Simulation summary

formula	symmetry	method	result
MoON	P-6m2, no. 187	r2SCAN	rms group velocity of electrons at the Fermi energy 7.46 10⁵ m/s; unscreened plasma frequency along a 6.40 eV; b-axis plasma energy ħω_p 6.40 eV; intraband plasma frequency for c-axis polarisation 6.75 eV
TiWC2	P63/mmc	r2SCAN	rms group velocity of electrons at the Fermi energy 4.06 10⁵ m/s; unscreened plasma frequency along a 2.03 eV; b-axis plasma energy ħω_p 2.03 eV; intraband plasma frequency for c-axis polarisation 1.58 eV
ordered ZnGa0.5Al1.5	P-3m1, no. 164	r2SCAN	rms group velocity of electrons at the Fermi energy 13.30 10⁵ m/s; unscreened plasma frequency along a 10.27 eV; b-axis plasma energy ħω_p 10.27 eV; intraband plasma frequency for c-axis polarisation 9.61 eV
ordered Rb0.75K0.25BiO3	P4/mmm, no. 123	r2SCAN	rms group velocity of electrons at the Fermi energy 2.65 10⁵ m/s; unscreened plasma frequency along a 2.50 eV; b-axis plasma energy ħω_p 2.50 eV; intraband plasma frequency for c-axis polarisation 2.47 eV
Ga2SiAs	P-4m2, no. 115	r2SCAN	rms group velocity of electrons at the Fermi energy 7.63 10⁵ m/s; unscreened plasma frequency along a 4.96 eV; b-axis plasma energy ħω_p 4.96 eV; intraband plasma frequency for c-axis polarisation 3.50 eV
Ti6Si2B	P-62m, no. 189	r2SCAN	rms group velocity of electrons at the Fermi energy 3.18 10⁵ m/s; unscreened plasma frequency along a 1.86 eV; b-axis plasma energy ħω_p 1.86 eV; intraband plasma frequency for c-axis polarisation 4.47 eV
copper aluminum silicide (Cu5AlSi)	Cm, no. 8	r2SCAN	rms group velocity of electrons at the Fermi energy 10.03 10⁵ m/s; unscreened plasma frequency along a 6.48 eV; b-axis plasma energy ħω_p 7.29 eV; intraband plasma frequency for c-axis polarisation 7.23 eV
V2SnC MAX phase	-	r2SCAN	rms group velocity of electrons at the Fermi energy 4.53 10⁵ m/s
NaBa3Hf2Nb2O12	P-4m2	r2SCAN	rms group velocity of electrons at the Fermi energy 4.08 10⁵ m/s; unscreened plasma frequency along a 2.51 eV; b-axis plasma energy ħω_p 2.51 eV; intraband plasma frequency for c-axis polarisation 2.48 eV
Lu3SbTe2	P-3m1	r2SCAN	rms group velocity of electrons at the Fermi energy 5.37 10⁵ m/s; unscreened plasma frequency along a 3.62 eV; b-axis plasma energy ħω_p 3.62 eV; intraband plasma frequency for c-axis polarisation 2.50 eV
ordered Mg0.75Zn0.25Au	P4/mmm, no. 123	r2SCAN	rms group velocity of electrons at the Fermi energy 12.73 10⁵ m/s; unscreened plasma frequency along a 8.29 eV; b-axis plasma energy ħω_p 8.29 eV; intraband plasma frequency for c-axis polarisation 7.18 eV
Au3Hg	P63/mmc	r2SCAN	rms group velocity of electrons at the Fermi energy 12.44 10⁵ m/s; unscreened plasma frequency along a 7.36 eV; b-axis plasma energy ħω_p 7.36 eV; intraband plasma frequency for c-axis polarisation 8.87 eV
potassium mercury zinc fluoride (KHgZnF6)	F-43m, no. 216	r2SCAN	rms group velocity of electrons at the Fermi energy 4.10 10⁵ m/s; unscreened plasma frequency along a 2.80 eV; b-axis plasma energy ħω_p 2.80 eV; intraband plasma frequency for c-axis polarisation 2.80 eV
Y4SbTe3	P-3m1, no. 164	r2SCAN	rms group velocity of electrons at the Fermi energy 4.77 10⁵ m/s; unscreened plasma frequency along a 3.26 eV; b-axis plasma energy ħω_p 3.26 eV; intraband plasma frequency for c-axis polarisation 2.02 eV
barium mercury tantalum oxide (Ba2HgTaO6)	Fm-3m, no. 225	r2SCAN	rms group velocity of electrons at the Fermi energy 4.64 10⁵ m/s
Pd-Au-Al compound PdAuAl2	Fm-3m, no. 225	r2SCAN	rms group velocity of electrons at the Fermi energy 12.95 10⁵ m/s; unscreened plasma frequency along a 7.75 eV; b-axis plasma energy ħω_p 7.75 eV; intraband plasma frequency for c-axis polarisation 7.75 eV
hafnium zirconium carbide (HfZr2C2)	R-3m, no. 166	r2SCAN	rms group velocity of electrons at the Fermi energy 2.95 10⁵ m/s; unscreened plasma frequency along a 2.92 eV; b-axis plasma energy ħω_p 2.92 eV; intraband plasma frequency for c-axis polarisation 1.67 eV; plasma frequency anisotropy ωp,mid/ωp,min 1.7
Na-Cu-Ga compound NaCu2Ga8	I4/mmm, no. 139	r2SCAN	rms group velocity of electrons at the Fermi energy 9.73 10⁵ m/s; unscreened plasma frequency along a 6.91 eV; b-axis plasma energy ħω_p 6.91 eV; intraband plasma frequency for c-axis polarisation 3.90 eV
Ge3Sb4	R-3m, no. 166	r2SCAN	rms group velocity of electrons at the Fermi energy 9.41 10⁵ m/s; unscreened plasma frequency along a 6.05 eV; b-axis plasma energy ħω_p 6.05 eV; intraband plasma frequency for c-axis polarisation 5.74 eV
B2 W0.5Mo0.5	Pm-3m, no. 221	r2SCAN	rms group velocity of electrons at the Fermi energy 7.96 10⁵ m/s; unscreened plasma frequency along a 7.28 eV; b-axis plasma energy ħω_p 7.28 eV; intraband plasma frequency for c-axis polarisation 7.28 eV
strontium bismuth cadmium oxide (Sr2BiCdO6)	P2_1/c, no. 14	r2SCAN	rms group velocity of electrons at the Fermi energy 1.42 10⁵ m/s; unscreened plasma frequency along a 1.26 eV; b-axis plasma energy ħω_p 1.37 eV; intraband plasma frequency for c-axis polarisation 1.28 eV
sodium thorium antimonide (NaThSb2)	Pbcm, no. 57	r2SCAN	rms group velocity of electrons at the Fermi energy 4.72 10⁵ m/s; unscreened plasma frequency along a 1.19 eV; b-axis plasma energy ħω_p 1.31 eV; intraband plasma frequency for c-axis polarisation 4.63 eV; ωp,max/ωp,mid (r2SCAN) 3.5
CsRh2P2	I4/mmm	r2SCAN	rms group velocity of electrons at the Fermi energy 6.03 10⁵ m/s; unscreened plasma frequency along a 4.07 eV; b-axis plasma energy ħω_p 4.07 eV; intraband plasma frequency for c-axis polarisation 1.12 eV; plasma frequency anisotropy ωp,mid/ωp,min 3.6
ordered Sc1.5In0.5N	P6_3/mmc, no. 194	r2SCAN	rms group velocity of electrons at the Fermi energy 5.34 10⁵ m/s; unscreened plasma frequency along a 4.98 eV; b-axis plasma energy ħω_p 4.98 eV; intraband plasma frequency for c-axis polarisation 1.09 eV